DFT results

Pt_Cu defect 1.0 Å beneath the Al-terminated (001) surface of θ-CuAl₂ | BEEF-vdW on rescaled rev-vdW-DF2 geometries (remark: the same calculation in rev-vdW-DF2 missed its lab check on pure metals) | Pt-for-Cu substitution energy vs. solid platinum and copper -1.96 eV | E_seg (vs. equivalent site 3.5 Å deep, negative when this site is preferred) -0.23 eV
single fluorine atom substituted into the iridium lattice 2.2 Å beneath the (111) face | rev-vdW-DF2 (remark: this method missed its lab check on pure metals) | incorporation energy of F in place of Ir (F supplied by gaseous HF minus ½ H₂, displaced atom going to crystalline Ir) 4.13 eV | E_seg (vs. equivalent site 4.4 Å deep, negative when this site is preferred) -0.43 eV